{"compound": "GeSi₅N₈", "space_group": "R3̄m", "system": "at 9 GPa", "method": "PBEsol", "mean electron mass [electron masses]": 0.33}
{"compound": "WSeS", "system": "sheet", "method": "PBEsol+SOC", "mean electron mass [electron masses]": 0.38}
{"compound": "Al2AsPO8", "space_group": "P222", "system": "-1.6% biaxial strain in the (100) plane", "method": "optB88-vdW", "mean electron mass [electron masses]": 0.77}
{"compound": "Cs-Sr-Bi compound Cs₅Sr₂Bi₃", "space_group": "I4/mmm", "method": "r²SCAN+rVV10", "remark": "doubtful: the gap is so narrow that the bands may be inverted", "mean electron mass [electron masses]": 0.16}
{"compound": "copper scandium aluminum oxide (Cu₂ScAlO₄)", "space_group": "P2/m", "method": "PBEsol", "remark": "doubtful", "mean electron mass [electron masses]": 0.60}
{"compound": "gallium aluminum nitride (Ga₅AlN₆)", "space_group": "P3m1", "system": "(0001)-plane biaxial strain: -1.5%", "method": "PBEsol+D3(BJ)", "mean electron mass [electron masses]": 0.20}
{"compound": "magnesium scandium gallium oxide (MgScGaO₄)", "space_group": "R3m", "system": "+3% biaxial strain parallel to (0001), zero out-of-plane strain", "method": "PBEsol", "mean electron mass [electron masses]": 0.39}
{"compound": "Hf₂ZrS₅Se", "system": "nanosheet", "method": "PBEsol", "remark": "doubtful", "mean electron mass [electron masses]": 0.45}
{"compound": "cadmium zinc oxide (CdZn₃O₄)", "space_group": "Cm", "method": "PBE+D3(BJ)", "mean electron mass [electron masses]": 0.10}
{"compound": "zirconium tungsten oxide (ZrWO₅)", "space_group": "Pmm2", "method": "PBE", "mean electron mass [electron masses]": 0.67}
{"compound": "ilmenite-type LiTaO3", "space_group": "R-3", "method": "revPBE", "remark": "doubtful", "mean electron mass [electron masses]": 2.76}
{"compound": "Cd₂SO₄", "space_group": "P2/c", "method": "PBE", "mean electron mass [electron masses]": 0.37}
{"compound": "cesium strontium vanadium oxide (Cs₂SrV₄O₁₂)", "space_group": "P4/mmm", "system": "+3% axial strain in the [001] direction", "method": "GLLB-SC", "mean electron mass [electron masses]": 3.27}
{"compound": "alpha-NaS", "system": "(0001)-plane biaxial strain: +1.6%", "method": "PBEsol", "mean electron mass [electron masses]": 0.37}
{"compound": "alpha-cristobalite SiO₂", "space_group": "P4₁2₁2", "method": "GLLB-SC", "mean electron mass [electron masses]": 0.58, "lab value": "SiO2 (amorphous): electron mass 0.5 m_e (film, tunnelling effective mass, thermally grown thin oxide, Fowler-Nordheim tunnelling)"}
{"compound": "tetragonal zircon BiVO₄", "system": "-1.2% axial strain in the [110] direction", "method": "LDA", "mean electron mass [electron masses]": 1.08}
{"compound": "Zn₇S₆Se", "space_group": "Imm2", "method": "LDA", "mean electron mass [electron masses]": 0.16}
{"compound": "lead bismuth selenide (PbBi₂Se₄)", "system": "nanosheet, +2% in-plane uniaxial strain perpendicular to the shortest lattice vector", "method": "PBEsol", "mean electron mass [electron masses]": 0.11}
{"compound": "barium bismuth oxide (Ba₂Bi₂O₅)", "space_group": "P2₁/c", "method": "PBE", "mean electron mass [electron masses]": 0.66}
{"compound": "barium strontium hafnium oxide (BaSrHf₂O₆)", "space_group": "P4/mmm", "method": "LDA", "mean electron mass [electron masses]": 0.44}
{"compound": "aluminum gallium oxide (AlGa₃O₆)", "space_group": "R3", "system": "(0001)-plane biaxial strain: -1%", "method": "PBE", "mean electron mass [electron masses]": 0.27}
{"compound": "B₄SbP₃", "space_group": "P4̄3m", "method": "GFN1-xTB (tight binding)", "mean electron mass [electron masses]": 0.54}
{"compound": "Ruddlesden-Popper Sr2HfO4", "space_group": "I4/mmm", "method": "SCAN", "remark": "doubtful", "mean electron mass [electron masses]": 0.51}
{"compound": "lead bismuth niobium oxide (Pb₂BiNbO₆)", "space_group": "Amm2", "system": "(010)-plane biaxial strain: -1%", "method": "optB86b-vdW", "mean electron mass [electron masses]": 0.58}